TM run on Ca1 O6 Rh2 (P3̄1m), in the SrRh₂O₆ lattice (remark: doubtful: the average over energy may be far from the value at the Fermi level itself, and can even change the other way) finished: density of states within about 0.2 eV of the Fermi energy = 0.539 states/eV per atom
DFT-LDA run on Cd1 Cu2 Sn1 Te4 (P1) (remark: doubtful: it includes the strain energy of another functional's geometry) finished: heat of formation = -0.09 eV atom⁻¹
DFT (PBEsol) run on FrK2AgAu2P2 (C2/m) finished: bulk modulus B0 = 27 GPa
DFT (PBEsol) run on V3Cr3Ge2 (R32), +0.8% biaxial strain in the (0001) plane finished: volume per atom = 12.3 Å^3/atom
SCAN run on S1 Se5 Sn2 Ta1 (P3m1), -2.25% isotropic strain within the (0001) plane finished: density of states within about 0.2 eV of the Fermi energy = 0.243 states/eV per atom
DFT (PBEsol) run on Ca1 O6 Se1 Zr1 (P312), ε_biax = +1.6% in the (112̄0) plane, all other strains zero finished: electron band mass = 0.55 m0
WC run on Cs1 F2 I1 (P6₃/mmc) finished: directionally averaged hole effective mass (harmonic mean) = 2.006 m0
PBEsol+D3(BJ) run on Al1 Ga1 S2 Se1 (Cmc2₁) finished: theoretical direct gap Eg,dir = 2.349 eV
DFT (r2SCAN) run on Cd1 Ga1 Mg1 Ti1 (Pmmm), -1% isotropic strain within the (010) plane finished: density of states within about 0.2 eV of the Fermi energy = 0.454 states/eV per atom, average band velocity magnitude at EF = 4.478 10⁵ m/s, total energy per atom referenced to zero strain = 2.159 meV per atom, half-trace of the in-plane stress tensor (compression negative) = -1.745 GPa
r2SCAN+SOC run on Ga1 Hf4 O8 (F4̄3m), -1% isotropic strain within the (001) plane finished: volume per atom = 14.9 Å^3/atom
LAK run on Al2 Mo1 Ti3 (P4/mmm), under 2 GPa finished: density of states within about 0.2 eV of the Fermi energy = 0.594 states/eV per atom
SevenNet-l3i5+D3(BJ) (machine-learned potential) run on Cl6 Cs1 Cu1 Ir1 (P312) finished: heat of formation = -0.91 eV atom⁻¹
rigid-ion Morse (force field) run on Sr4Ti3O10 (I4/mmm) finished: volume per atom = 12.8 Å^3/atom
vdW-DF2 run on Ge1 Ir2 Si1 Sr2 (P4mm) finished: density of states within about 0.2 eV of the Fermi energy = 0.550 states/eV per atom
EV93 run on As1 H1 In1 Na1 (P6₃mc) finished: electron band mass = 0.12 m0
DFT (PBEsol) run on P1 Sb5 Sc6 (C2/m) finished: density of states within about 0.4 eV of the Fermi energy = 0.234 states/eV per atom
DFT-LDA run on S1 Se2 Y2 (R3m) finished: electron band mass = 0.59 m0
TM run on C₃₀H₃₆Br₂N₂S₄ (P1̄) finished: directionally averaged hole effective mass (harmonic mean) = 4.711 m0
DFT (PBEsol) run on Cr1 La2 Mg1 O6 (R3̄), -0.8% isotropic strain within the (0001) plane finished: net magnetization = 0.20 Bohr magnetons per atom
MACE-MPA-0+D3(BJ) (machine-learned potential) run on Ag2 Hg1 Se1 Si1 Te3 (Cm) finished: volume per atom = 29.6 Å^3/atom
DFT (PBEsol) run on Hf2 Mn2 Si4 V1 Zr1 (Cm) finished: volume per atom = 15.0 Å^3/atom
WC run on Bi1 Ca2 Nb1 O6 (C2/m) finished: theoretical bandgap = 1.89 eV
BEEF-vdW run on O3 Sc1 Sr1 (Pm3̄m) finished: volume per atom = 14.3 Å^3/atom
DFT (PBEsol) run on Sc2BiSbO6 (R3) finished: heat of formation = -2.46 eV atom⁻¹